DFT results

Within RPBE on r2SCAN geometries, Co at the Si position (Co_Si) in tantalum disilicide (P6₂22) (remark: not checked against measurements) is found to have a solution energy (against bulk Co and bulk Si) of 0.81 eV. Within r2SCAN+rVV10, CO₂ precursor or reactant on an unpassivated β-Ga₂O₃(010) surface (0.73 intact molecules per nm²) (remark: the surface is metastable, as it has a lower form) is found to have an adsorption energy (negative if bound) of -1.70 eV. Within LDA, anatase TiO₂:Sn (4 Sn_Ti per 8 f.u.) (single stress-free SQS cell, P2221, axes as in undistorted anatase, a ≤ b) (remark: the same calculation in PBEsol on the r2SCAN+rVV10 structure missed its lab check) is found to have an optical permittivity along a of 5.19, an optical permittivity along b of 5.19 and an optical permittivity along c of 5.04. Within RPBE//rev-vdW-DF2, the reaction Ir(CH2CHCH2)3* → Ir(CH2CHCH2)2(CH2CHCH)* + H* on Al/Ir-terminated IrAl(110) (remark: the barrier may be too low, as DFT didn't follow the whole path) is found to have an energy of the transition state relative to the gas-phase reactant of 0.79 eV. An O atom (neighbours Zn at 1.89 Å (which has 4 O), Zn at 1.91 Å (4 O), Zn at 2.07 Å (3 O), In at 2.21 Å (7 O); 2.88 Å from the defect) at an O vacancy (charge 0; the missing O was bonded to 1 In and 3 Zn; nearest metals In at 1.5 Å, Zn at 1.5 Å, Zn at 2.4 Å, Zn at 2.9 Å and In at 3.5 Å) in amorphous In-Ga-Zn oxide (In:Ga:Zn = 5:1:6) (1 eV broadening, energy scale calibrated to ZnO's measured peak) was studied in LAK with a full core hole on r2SCAN geometries (remark: such values missed their lab check; a learned potential made the glass; it may ionize in a larger cell), where its onset of the O K-edge absorption (where the cross-section reaches 0.25 Mb) equals 532.09 eV, its centroid of the O K-edge absorption (over 528 to 548 eV) equals 538.76 eV, its peak energy of the O K-edge absorption (1st of 3 peaks) equals 534.0 eV, its peak energy of the O K-edge absorption (2nd of 3 peaks) equals 539.1 eV and its peak energy of the O K-edge absorption (3rd of 3 peaks) equals 544.4 eV. The reaction Hf(NMe2)4 → HfC8H24N4(H)* (in which the surface's O-H bond parts, with what it took from the surface in brackets; Hf(NMe2)4 = tetrakis(dimethylamido)hafnium) on amorphous Si₂N₂O (1.7 NH₂/nm², 3.4 OH/nm², 3.4 NH/nm²) (cell footprint 1.18 nm²) was studied in r2SCAN+rVV10 (remark: not checked against measurements; its edge-sharing tetrahedra may be unusually reactive; one patch of a glass that a learned potential made; the slab has a lower form), where its reaction energy (from the separated reactants to the adsorbed products) equals -1.72 eV. Within r2SCAN+rVV10, polar orthorhombic (Pca21) Hf0.5Zr0.5O2 with Fe on 6.25% of the cation sites and compensating vacancies on 1.56% of the O sites (stress-free, one quasi-random Hf15Zr15Fe2O63 cell) (remark: not checked against measurements) is found to have a mean optical permittivity of 4.99. Within r²SCAN, Mo diffusion via vacancies in zirconium nitride (Fm-3m) (occupying the Zr lattice site, associated with a missing Zr atom) is found to have a Bader charge of Mo (in the lowest state) of 1.14 e, a magnetic moment of Mo (in the lowest state) of 0.0 μB, a relaxation volume (in the lowest state) of -7.0 Å³ and a shortest Mo-N distance (in the lowest state) of 2.27 Å. Re on Zr's site in monoclinic ZrO2 (P21/c) was studied in r²SCAN (remark: the spin is unsure), where its unpaired electrons (charge +3) equals 0.0, its unpaired electrons (charge +2) equals 1, its unpaired electrons (charge +1) equals 2, its unpaired electrons (charge 0) equals 3, its unpaired electrons (charge -1) equals 2 and its local moment on the Re atom (charge +2, in its PAW sphere) equals 0.81 μB. Within GGA-PBEsol, the band of the Al-N stretch of NH2 bonded to Al (mixed with the motion of the slab's own bonds; 2 modes per cell) at the reacting site before the step N-H* + SiMe3(NMe2) → N-SiMe3* + HNMe2 on AlN(10-10), with one NH2 on each top Al and one H on each top N (0.9 nm² cell) is found to have a harmonic wavenumber (intensity-weighted mean) of 707 cm-1. the reaction Co(CH3CH(CH2)CH3)(tmeda)Cl* + H* → Co(tmeda)Cl* + CH3CH(CH3)CH3* on Al/Co-terminated CoAl(110) (tmeda: tetramethylethylenediamine) was studied in harmonic transition-state theory on rev-vdW-DF2 (remark: this method missed its lab check on barriers; a bond is so stretched that an adsorbate may be little more than its pieces; the barrier may be far too high, as the path may not begin at the reactant's lowest pose; the path may not begin at the reactant's pose; further bonds break past the saddle), where its log10 of the forward rate constant in s⁻¹ (200 °C, per site at unit coverages) equals 1.0, its log10 of the forward rate constant in s⁻¹ (300 °C, per site at unit coverages) equals 3.1 and its log10 of the forward rate constant in s⁻¹ (400 °C, per site at unit coverages) equals 4.6. Within RPA@PBEsol//r2SCAN+rVV10, atomic H adsorbed on Mo(110), with half a layer of O in threefold hollows (2×1) (adsorbate surface density 0.89 × 10¹⁸ m⁻²) (remark: not checked against measurements) is found to have an adsorption energy (negative if bound) of -2.69 eV. the Si-terminated fluorite NiSi2(111) / 4 atomic planes of bcc Ta(110) / Si-terminated fluorite NiSi2(111) junction (stacking sequence from the bottom, 5:8:5 surface-cell match, coherency strain at most 1.2%, relative azimuthal rotation of close-packed rows between neighbours 25° then 25°, untwinned leads of identical orientation) was studied in PBEsol + Landauer transport (remark: the same calculation in r2SCAN missed its lab check on sharp joins of pure metals; an idealized interface), where its specific resistance equals 3.44 fΩ m², its mean electron reflection probability equals 68.0 % and its Landauer conductance per area equals 0.1976 ×10¹⁵ S/m². lithium (Fm-3m) was studied in TASK (remark: not checked against measurements), where its Fermi surface area summed over both spins equals 31.7 Å⁻², its mean Fermi velocity equals 11.0 ×10⁵ m/s and its density of states at the Fermi level equals 0.396 states/(eV atom). The reaction Hf(NEtMe)4 → Hf(NEtMe)3* + NEtMe* (Hf(NEtMe)4 = tetrakis(ethylmethylamido)hafnium) at a full inhibitor layer of 3-hexyne (bound by hexyne → C6H9* + ½ H2; 3.2 per nm²), less one molecule per cell, on bare Ru(0001) surface (surface cell area 1.57 nm², p = 10 Pa) was studied in transition-state theory on optB88-vdW//r2SCAN+rVV10 (remark: not checked against measurements; a structure isn't fully relaxed; from a constrained structure, not a true saddle; the final products' energy is unknown; with estimated vibrations), where its log10 of the net rate per site in s⁻¹, ignoring competing reactions (150 °C) equals -25.7, its log10 of the net rate per site in s⁻¹, ignoring competing reactions (250 °C) equals -22.1 and its log10 of the net rate per site in s⁻¹, ignoring competing reactions (350 °C) equals -19.6. Within r2SCAN-D4/SMD//B3LYP-D4, OH⁻-mediated Zr–O bond scission in the ZrO₂ model cluster Zr(OH)₃-OZr(OH)₃ in water (reactants plus 3 explicit H2O, etchant conc. 1 M, hydrolysis route) (remark: this method missed its lab check; the metal has fewer neighbors than in many solids, so may react far more easily than its film; the metal may hold too few waters; ωB97M-V's barriers on metals are below measured ones; forms with a further bridge, which can be much lower, were left out) is found to have a Gibbs energy barrier at 25 °C (largest rise from the reactants or any minimum reached first) of 40.4 kJ/mol and a log10 of the Eyring rate per bond in s⁻¹ (25 °C, 1 mol/L of etchant) of 5.7. Within r2SCAN+rVV10//rev-vdW-DF2, HCN on the mixed silicon/titanium-terminated Ti₅Si₃ (0001) surface (remark: the same calculation in rev-vdW-DF2 missed its lab check; run without spin, with rev-vdW-DF2's change with spin added; the program warned about an electronic state) is found to have an adsorption energy (negative if bound) of -4.42 eV and a formation energy (against CH4(g), NH3(g) and H2(g)) of -0.84 eV. Within PBEsol on r2SCAN+rVV10 geometries, a (110) SrTiO₃/LaAlO₃ perovskite SL (3 and 1 cation planes in turn, stress-free, space group Pmma, pseudocubic axes a ≤ b) (remark: this method missed its lab check) is found to have an optical permittivity along a of 5.79, an optical permittivity along b of 5.79 and an optical permittivity along c of 5.82. Within PBE0-D3(BJ), gaseous InCl2(OSiMe3) is found to have a dipole moment of 1.59 D, a HOMO energy of -8.19 eV, a calculated HOMO-LUMO gap of 5.67 eV, a zero-point energy of 307.5 kJ/mol, a standard entropy at 298 K of 496 J/(mol K) and a harmonic wavenumber of the strongest infrared band of 937 cm-1. planar-constrained hexagonal h-AlN with 12.5% of the cations replaced by Sc (zero stress, one Al₄₂Sc₆N₄₈ special quasirandom structure (SQS)) was studied in r2SCAN+rVV10, where its volume per cation site equals 20.26 Å³ and its c/a ratio equals 1.251. Within PBE0-D3(BJ), the gas-phase reaction IrCl(cod) + NH3 → Ir(NH2)(cod) + HCl (cod: 1,5-cyclooctadiene) (remark: not checked against measurements; a species has a lower, rearranged form) is found to have a reaction enthalpy at 298 K of 113.8 kJ/mol and a reaction entropy at 298 K and 1 bar of -3 J/(mol K). Within HSE06 on r2SCAN geometries, a Zn atom (neighbours O at 1.90, 1.93 and 2.04 Å; H at 1.71 Å; nearest metal Zn at 2.79 Å; 1.71 Å from the defect) at interstitial H (charge 0; as H on metal; nearest metals Zn at 1.7 Å, Zn at 1.7 Å, Ga at 2.8 Å, In at 3.1 Å and In at 3.2 Å) in amorphous InGaZnO4 (cooled at 3 K/ps) (remark: a learned potential made the glass; the structure isn't a minimum in HSE06; this form is never the stable one in HSE06) is found to have a net s spin on the atom (in its PAW sphere) of 0.002 electrons, a net p spin on the atom (in its PAW sphere) of 0.024 electrons and a net d spin on the atom (in its PAW sphere) of 0.035 electrons. Within r²SCAN, Ca on Si's site in beta-Si3N4 (P63/m) is found to have a Bader charge of the Ca atom (defect charge 0) of 1.50 e, a Bader charge of the Ca atom (defect charge -1) of 1.49 e and a Bader charge of the Ca atom (defect charge -2) of 1.44 e. Within RPBE, interstitial O at the coincidence interface of Al3Sc(111) with Ta-terminated WC-type TaN(0001) (one solute atom per 0.87 nm², matched at 1:4 surface cells, rotated by 0°, TaN strained by -1.6% and -1.6%) (remark: not checked against measurements; an idealized interface, with no sites tried inside the TaN) is found to have a segregation energy from an interstitial site in bulk Al3Sc (negative if bound) (most stable site) of -0.10 eV. antipolar o-Hf₀.₅Zr₀.₅O₂ (Pbca) containing 12.5% Al and 6.25% Ti on a cation basis plus compensating V_O on 3.12% of the O sublattice (zero stress, one Hf₁₃Zr₁₃Al₄Ti₂O₆₂ special quasirandom structure (SQS)) was studied in r2SCAN+rVV10, where its volume per cation site equals 32.31 Å³. Within r²SCAN, Hf migration by the interstitial mechanism in zinc-blende SiGe (F-43m) (an ordered alloy, path: the lowest for long-range travel, charge 0) (remark: a change of spin could lower the barrier; not checked against measurements) is found to have a lowest principal value of the saddle's elastic dipole less the ground state's orientation average (positive if it expands the crystal) of -0.3 eV, a middle principal value of the saddle's elastic dipole less the ground state's orientation average (positive if it expands the crystal) of 4.4 eV and a highest principal value of the saddle's elastic dipole less the ground state's orientation average (positive if it expands the crystal) of 16.4 eV. polar orthorhombic (Pca2_1) HfO₂, Y on 6.25% of cation sites, Si on 3.12% of cation sites, compensating O vacancies on 1.56% of O sites (0 GPa, Hf₂₉Y₂SiO₆₃ quasirandom supercell, single configuration, single domain, 1-axis on the long axis, 3-axis on the polarization vector as defined from cubic fluorite) was studied in r2SCAN+rVV10 (remark: not checked against measurements), where its piezoelectric constant d33 equals -1.2 pm/V, its piezoelectric constant d31 equals -1.2 pm/V, its piezoelectric constant d32 equals -1.7 pm/V, its piezoelectric constant d15 equals 0.8 pm/V, its piezoelectric constant d24 equals 9.3 pm/V and its piezoelectric constant d33,f of a clamped film (along c) equals -2.06 pm/V. Within transition-state theory on ωB97M-V//r2SCAN+rVV10, bis(cyclopentadienyl)dimethylhafnium adsorbed on a full inhibitor layer of acetic acid (bound by AcOH + OH* → C2H3O2* + H2O; 6.7 per nm²), less one molecule per cell, on a-HfO₂ slab with 6.7 surface OH per nm² (surface cell area 1.19 nm², p = 10 Pa) (remark: not checked against measurements; one patch of a glass that a learned potential made; with estimated vibrations) is found to have a log10 of the equilibrium fractional coverage by the intact molecule, ignoring reactions (250 °C) of -6.5. A Cl atom (in ClH2Si; bonded to Si) of the adsorbed product of the step O-H* + SiH2Cl2 → O-SiH2Cl* + HCl on hydroxylated wurtzite ZnO(0001), with 5.6 bridging OH per nm² (coverage 0.92 per nm²) was studied in r2SCAN ΔSCF on r2SCAN+rVV10 geometries (remark: not checked against measurements; the slab has an unscreened polarization field; the product may have lower forms), where its core-level Cl 2p3/2 binding-energy shift (relative to Cl bonded to Si in gaseous SiH2Cl2) equals -2.89 eV, its initial-state part of the Cl 2p3/2 shift (relative to Cl bonded to Si in gaseous SiH2Cl2) equals -1.40 eV and its final-state (screening) part of the Cl 2p3/2 shift (relative to Cl bonded to Si in gaseous SiH2Cl2) equals -1.49 eV. Within ωB97X-D3(BJ), the reactant complex of the gas-phase oxidative addition MoCp2 + SiH4 → MoH(SiH3)Cp2 (triplet) is found to have a Si-H distance (bond that the reaction breaks) of 1.48 Å, a Si-H Mayer bond order (bond that the reaction breaks) of 0.95, a Mo-Si distance (bond that the reaction forms) of 4.25 Å, a Mo-Si Mayer bond order (bond that the reaction forms) of 0.03, a Mo-H distance (bond that the reaction forms) of 3.88 Å and a Mo-H Mayer bond order (bond that the reaction forms) of 0.00. A Zn atom (bonded to 4 O at 1.90 to 2.10 Å) in amorphous In-Zn oxide (In:Zn = 1:3) (defect-free, quenched sample 2) was studied in LAK on r2SCAN geometries (remark: such values missed their lab check; a learned potential made the glass), where its quadrupole coupling C_Q of ⁶⁷Zn equals -27.6 MHz. the gas-phase reaction SiF2(CH3)2 → SiF2CH2 + CH4 was studied in RPBE//PBE0-D3(BJ) (remark: the same calculation in ωB97M-V missed its lab check on main-group barriers), where its activation enthalpy at 298 K (one step) equals 355.4 kJ/mol.